{"compound": "orthorhombic LuAgSe2", "space_group": "P212121", "method": "HSE06 with spin-orbit coupling where it matters, averaged at 300 K, over all directions", "HSE06 mean hole effective mass mh* [m0]": 0.57}